Calculated properties

At the r2SCAN+rVV10 level, a substrate-free Hf0.5Zr0.5O2 film 8 cation layers thick, cut parallel to the (011) plane of the monoclinic P21/c crystal (Hf and Zr in alternate planes, with 1 HF taken up on each face per 38 Å² cell) (remark: not checked against measurements) shows a surface stress f along the 5.11 Å cell axis (f > 0 for tension) of -1.79 N/m, a surface stress σ_s perpendicular to the 5.11 Å cell vector (negative if compressive) of 1.69 N/m and an absolute in-plane shear surface stress parallel to the 5.11 Å cell edge of 0.11 N/m.

At the rev-vdW-DF2 level, Al(N(CH3)2)2Cp adsorbed on Al/Ru-terminated RuAl(110) (remark: an adsorbate's ring lies on the surface, and has nearly left its metal) shows a nearest-neighbour Al_ads–Ru_surf distance of 2.62 Å, a shortest bond between an Al atom of the adsorbate and an Al atom of the surface of 2.63 Å, a nearest-neighbour N_ads–Ru_surf distance of 2.28 Å, a nearest-neighbour C_ads–Ru_surf distance of 2.23 Å, an Al–N bond distance in the adsorbate of 1.90 Å and a C–N bond distance in the adsorbate of 1.47 Å.

According to r2SCAN on HSE06 geometries, a boron-on-nitrogen antisite defect in zinc-blende boron nitride (charge +3, spin 1/2, about C1 symmetry, nucleus: N with 4 B at 1.48 to 1.58 Å, 2.69 Å from the atom with the most spin) (remark: this charge is never the stable one; in a test radical the isotropic part was over 25% off the all-electron value) has a ¹⁴N Fermi contact hyperfine constant of 5.73 MHz and an axial part b of the ¹⁴N hyperfine interaction (A∥ = a_iso + 2b) of 2.22 MHz.

According to r2SCAN ΔSCF on r2SCAN+rVV10 geometries, a C atom (in C2H6In; bonded to 3 H and In; one of 2 alike) of reacted InMe3 (split into C2H6In (on O) and C2H6 (with CH3 from the slab, with no bond to the surface)) on SiO2(101) (α-cristobalite, 4.9 OCH3 nm⁻²) (coverage 0.61 per nm²) (remark: its lab check passed, but had no case like this; other products may be lower) has a C 1s BE (vs. E_vac of the adsorbate-free surface, one-point calibration to experiment) of 288.25 eV.

At the r2SCAN level, an In atom (bonded to 6 O; 2.99 Å from the defect) at interstitial H (charge -1; as a hydroxyl; nearest metals Ga at 2.4 Å, Ga at 2.4 Å, In at 3.0 Å, In at 3.0 Å and Zn at 3.3 Å) in amorphous phase of In-Ga-Zn-O with 3:1:1 cation stoichiometry (remark: not checked against measurements; a learned potential made the glass; metals trap two of the electrons, and in HSE06 such forms are almost never as stable as charge +1; includes a lasting rearrangement of the glass; without the cell's charged background, about 0.2 eV higher per unit of positive charge; with the core hole its sign may differ) shows an initial-state In 1s binding energy relative to the average for indium in the defect-free film of -0.07 eV and an initial-state contribution to the In 1s binding energy shift, referenced to the same atom with no defect present of -0.13 eV.

According to r2SCAN, an O atom (neighbours Ga at 1.81 Å (which has 3 O), Ga at 1.84 Å (4 O), Zn at 1.98 Å (4 O); 2.88 Å from the defect) at an O vacancy holding one H (charge -1; as H on metal; the missing O was bonded to 2 In and 1 Ga; nearest metals In at 1.8 Å, In at 1.8 Å, Ga at 2.1 Å, In at 3.1 Å and Ga at 3.2 Å) in amorphous phase of In-Ga-Zn-O with 4:2:3 cation stoichiometry (remark: not checked against measurements; a learned potential made the glass; it may ionize in a larger cell; metals trap two of the electrons, and in HSE06 such forms are almost never as stable as charge +1; without the cell's charged background, about 0.2 eV higher per unit of positive charge; with the core hole its sign may differ) has an initial-state O 1s binding energy relative to the average for oxygen in the defect-free film of 0.07 eV and an initial-state contribution to the O 1s binding energy shift, referenced to the same atom with no defect present of 0.19 eV.

According to RPBE on rescaled r2SCAN geometries, an additional S atom in a-Ta36Si14N50 (mean over cells, without zero-point energy) (remark: not checked against measurements; a most stable site has a host atom moved to another place, and a lower one may have been missed; a cell of the glass isn't fully settled; a learned potential made the glass) has a solution energy per atom at the most stable site relative to triplet S2 gas of -1.32 eV.

At the B3LYP-D4/C-PCM level, the first intermediate in the aqueous oxidation of the Si-Si bond of Si(OH)3-Si(SiH3)2GeH3 (a cluster model of SiGe) by peracetic acid (3 further explicit waters, etchant at 1 mol/L, multistep oxidation; at this point: adduct) shows a Si–Si distance to the leaving group of 2.378 Å.

According to HSE06, O_i point defect near the interface of a-ZrO2 on a-SiO2 (0.4 Å into the amorphous ZrO2 from interface 1, bonded to 1 O + 1 Zr at charge +2, bonded to 1 Si + 1 Zr at charge -2) (remark: one site in one model; the glass itself may hold the carrier; includes a wider rearrangement of the stack; not converged with the cell's size; this method missed its lab check) has a thermodynamic transition level ε(+2/+1) relative to the valence band maximum of amorphous ZrO2 of 0.54 eV, an E_C − E_t (+2/+1, a-ZrO2) of 4.52 eV, a thermodynamic transition level ε(+2/+1) relative to the valence band maximum of amorphous SiO2 of 1.31 eV and an E_C − E_t (+2/+1, a-SiO2) of 6.16 eV.

According to r2SCAN, aluminum arsenide [F-43m, #216] (in shear on (001) along [110], other stresses relaxed) (remark: on a k-mesh that may miss the band edges) has a calculated energy gap E_g at a shearing strain of 17.5% of 0.54 eV, a calculated energy gap E_g at a shearing strain of 21% of 0.32 eV, a calculated energy gap E_g at a shearing strain of 24.5% of 0.04 eV, a calculated energy gap E_g at a shearing strain of 28% of 0.00 eV, a calculated energy gap E_g at a shearing strain of 31.5% of 0.00 eV and a calculated energy gap E_g at a shearing strain of 35% of 0.00 eV.

According to CCSD(T)//ωB97X-D3(BJ), the gas-phase dissociative ionization e⁻ + TeH(NEt2) → TeH + NEt2⁺ (rearranged) + 2 e⁻ (remark: not checked against measurements) has a reaction threshold energy from thermochemistry at 0 K of 6.79 eV.

At the HSE06//r2SCAN+rVV10 level, hydroxylated α-Al2O3(1-102), with 4.1 terminal OH and 4.1 bridging OH per nm², after adsorbing 1.6 HCl per nm² (1.22 nm² cell) (remark: the starting surface has a lower form) shows a VBM of the upper half of the slab vs. vacuum of -7.69 eV and a CBM of the slab's upper half vs. vacuum of -1.29 eV.

At the HSE06 ΔSCF on r2SCAN+rVV10 geometries level, a Cl atom (in Cl2P; bonded to P, and to Hf of the surface; one of 2 alike) of reacted PCl3 (split into Cl2P (on Hf and O) and Cl (on Hf)) on clean m-HfO2(-111) (coverage 0.76 per nm²) (remark: its lab check passed, but had no case like this; other products may be lower) shows a Cl 2p3/2 BE (vs. E_vac of the adsorbate-free surface, one-point calibration to experiment) of 204.95 eV.

According to LDA on r2SCAN+rVV10 geometries, a shorted capacitor of polar (Pca21) HfO2 (001) between Ti-ended TiN(111) electrodes (8 cation planes thick, rock-salt TiN strained to fit the film, abrupt single-domain model, polarization counted from cubic fluorite, with 1/2 O removed and 1/2 N added for each outermost cation at its top interface, polarized away from the top interface) (remark: not checked against measurements) has an out-of-plane E-field in the film (negative if depolarizing) of -1.4 MV/cm.

According to HSE06 on r2SCAN geometries, an O atom (bonded to 3 Ga; 3.47 Å from the defect) at an O vacancy holding one H (charge +1; as H on metal; the missing O was bonded to 1 In and 3 Ga; nearest metals Ga at 1.9 Å, Ga at 1.9 Å, Ga at 2.4 Å, In at 2.7 Å and Ga at 3.2 Å) in amorphous In-Ga-O with In:Ga = 1:2 (remark: such values missed their lab check; a learned potential made the glass) has a C_Q(¹⁷O) of 6.32 MHz.

At the optB88-vdW//rev-vdW-DF2 level, the reaction SiBrCl2* → SiCl2* + Br* on Si-terminated ZrSi2(021) (axes c < a < b) (remark: the same calculation in rev-vdW-DF2 missed its lab check) shows a reaction barrier measured from the adsorbed reactant of 0.36 eV.

At the RPBE//rev-vdW-DF2 level, SiH2I2* → SiHI2* + H* on Ta-precovered, Si-terminated TaSi2(10-12) (17.7 Ta/nm²) (1.53 nm² cell) (remark: the layer has a lower arrangement that the search missed; the surface itself rearranges; only an estimate, as no saddle converged; a reactant or product has no intact minimum; the clean surface's value is doubtful; it binds differently on the clean surface) shows a ΔE_TS relative to the clean surface (gas-phase reference for both) of -0.01 eV.

At the PBE0-D3(BJ)/SMD//B3LYP-D4 level, the aqueous reaction HCl + In(OH)2(NHInCl2(H2O))(H2O) → In(OH)2(NH2)(H2O) + InCl3(H2O) (undissociated molecules at 1 mol/L in pure water, no explicit solvent) (remark: checked against only a few measurements) shows a Δ_rG(25 °C) of -68.2 kJ mol⁻¹.

At the PBEsol on r2SCAN geometries level, a substitutional magnesium impurity at the aluminum site in rhodium aluminide [Pm-3m, #221] (rich limits set by the pure elements or spontaneous vacancies, ignoring other compounds) (remark: not checked against measurements) shows a heat of solution of bulk magnesium at the Rh-rich limit of -1.57 eV and a heat of solution of bulk magnesium at the Al-rich limit of 0.36 eV.

At the r2SCAN level, MgZnO2 (Pmc21) with Sn on 12.5% of the Mg sites (2.6×10²¹ cm⁻³) (ordered alloy, periodic array of neutral dopants, at the undoped r2SCAN lattice, no spin-orbit coupling) (remark: not checked against measurements) shows a calculated undoped band-gap energy E_g0 of 2.657 eV.

According to r2SCAN with half a core hole, an O atom (neighbours Zn at 1.92 Å (which has 5 O), Zn at 1.93 Å (4 O), Zn at 1.95 Å (4 O), Zn at 2.06 Å (5 O)) in amorphous In-Zn oxide (In:Zn = 1:5) (defect-free, quenched sample 1, 1 eV broadening, energy scale calibrated to ZnO's measured peak) (remark: such values missed their lab check; a learned potential made the glass) has an onset energy of the oxygen K-edge NEXAFS spectrum at the 0.25 Mb level of 532.35 eV, a normalized first moment of the O K-edge XAS spectrum over 528–548 eV of 539.10 eV, an O K-edge NEXAFS peak position (1st of 3) of 536.4 eV, an O K-edge XAS peak position (peak 2 of 3) of 538.5 eV and an energy of the 3rd of 3 peaks in the O K-edge XAS spectrum of 542.9 eV.

At the PBE0-D3(BJ)//ωB97X-D3(BJ) level, gaseous MoCl4(NCMe)⁻ (quartet, anion of: (acetonitrile)tetrachloromolybdenum) shows a doublet–quartet electronic energy gap (E_D − E_Q) of 0.25 eV.

According to optB88-vdW//rev-vdW-DF2, the reaction Mo(N(CH3)2)4* → Mo(CH3NCH2)(N(CH3)2)3* + H* on Si-terminated tetragonal MoSi2(112) precovered with 4.8 CH3 per nm² (1.65 nm² cell) (remark: the same calculation in rev-vdW-DF2 missed its lab check on clean surfaces' barriers; the barrier may be too high, as the path starts above the reactants' lowest state; the clean surface was searched harder than the layer; it binds differently on the clean surface) has a ΔE_TS relative to the clean surface (gas-phase reference for both) of 3.02 eV.

According to PBEsol, boundary diffusion of B along the Σ13 (431)[-111] symmetric tilt GB in body-centered cubic W (remark: the same calculation in r2SCAN missed its lab check) has a substitutional B energy relative to the most stable B site there of 1.65 eV and an excess energy of B on an interstitial site over the most favorable B configuration there of 0.00 eV.

According to HSE06 on r2SCAN geometries, an O atom (bonded to 3 Ga; 2.80 Å from the defect) at an O vacancy (charge +2; the missing O was bonded to 3 Ga; nearest metals Ga at 2.0 Å, Ga at 2.1 Å, Ga at 2.7 Å, Ga at 2.7 Å and Zn at 3.2 Å) in amorphous Ga-Zn oxide (Ga:Zn = 5:1) (remark: such values missed their lab check; a learned potential made the glass) has a C_Q(¹⁷O) of 6.37 MHz.

According to r2SCAN, a palladium interstitial in CuAu-ordered AlGaAs2 [P-4m2, #115] (an ordered alloy) (remark: the spin is unsure; a lower state may be missing) has an unpaired electron count at charge +1 of 1, an unpaired electron count at charge 0 of 0.0 and a Pd site-projected magnetic moment inside the PAW augmentation sphere, defect charge +1 of 0.32 Bohr magnetons.

According to HSE06 on r2SCAN geometries, an O atom (bonded to 2 In and 2 Zn; 3.20 Å from the defect) at an O vacancy holding one H (charge -1; as H on metal; the missing O was bonded to 2 In and 2 Zn; nearest metals Zn at 1.7 Å, Zn at 2.0 Å, In at 2.1 Å, In at 2.1 Å and In at 3.1 Å) in amorphous phase of In-Ga-Zn-O with 1:1:2 cation stoichiometry (remark: such values missed their lab check; a learned potential made the glass; it may ionize in a larger cell; metals trap two of the electrons, and in HSE06 such forms are almost never as stable as charge +1; the sign means little, as η is near 1) has a C_Q(¹⁷O) of 1.98 MHz.

According to DD-PBE0 on HSE06 geometries, the oxygen–gallium complex (O_i–Ga_In) in bixbyite indium oxide (charge +1, spin 1/2, on the In site with 6 O at a mean 2.19 Å, about C1 symmetry, nucleus: O with 1 O at 1.32 Å and 2 In at 2.23 Å, 1.32 Å from the atom with the most spin) has an isotropic part of the ¹⁷O hyperfine tensor of -32.0 MHz, an A_dip(¹⁷O) (A∥ = A_iso + 2A_dip) of -65.5 MHz, an eQV_zz/h at the ¹⁷O nucleus of -14.4 MHz and a ∫(ρ↑ − ρ↓) dV over the atom's Voronoi cell of 0.362 electrons.

According to HSE06, Ca on Ga's site next to a vacancy of O in β-Ga2O3 [C2/m] (on the O site with 3 Ga neighbours at a mean 1.91 Å and the Ga site with 6 O neighbours at a mean 2.00 Å, net spin 1 μB at charge +2 and 0 μB at charge +1, in a metastable form at charge +2) (remark: the host also self-traps holes; such energies were too low in their lab check) has a vertical excitation energy from the VBM to the defect level, initial charge state +2 of 1.55 eV.

At the optB88-vdW//rev-vdW-DF2 level, the reaction Al(EtCp)(CH3)2* → Al(EtCp)(CH3)* + CH3* on Al/Ir-terminated IrAl(110) (remark: the same calculation in rev-vdW-DF2 missed its lab check; an adsorbate's ring lies on the surface, and has nearly left its metal) shows a reaction barrier measured from the adsorbed reactant of 0.36 eV.

At the r2SCAN+rVV10 level, Pd6/Rh(111) (unreacted with the surface) (remark: this method missed its lab check; a larger cell may hold a lower, longer shape; the program warned about an electronic state; the slab's magnetism may be an artefact) shows a heaped or upright minus flat-lying energy difference of 1.14 eV.

According to CCSD(T)//ωB97X-D3(BJ), the gas-phase dissociative electron attachment e⁻ + BCl2(dmp) → BCl2⁻ + dmp (dmp: 3-dimethylaminopropyl) (remark: not checked against measurements) has a reaction threshold energy from thermochemistry at 0 K of 4.06 eV.